Calculated properties

Task: estimate the transition-state theory on HSE06-D3(BJ)//r2SCAN+rVV10 with a ωB97M-V cluster correction result for the etch step (*O)SiF3 + HF(g) + NH3(g) → *OH + NH3(g) + SiF4(g) (HF breaking the last Si-O back bond, with NH3 as the proton's relay; once the site has reacted with 2 HF) on α-quartz SiO2(10-10) with 7.6 vicinal silanols per nm² (1.31 nm² cell) (remark: r2SCAN+rVV10 missed its lab check on barriers; a higher saddle may lie on the way; a proton is already shared or passed in the adsorbed state; the products lie above the transition state).
Answer: log₁₀ of the surface reaction rate constant k (s⁻¹) from the adsorbed state at 25 °C -10.6, log₁₀ of the surface reaction rate constant k (s⁻¹) from the adsorbed state at 250 °C -0.6 and log₁₀ of the surface reaction rate constant k (s⁻¹) from the adsorbed state at 600 °C 4.8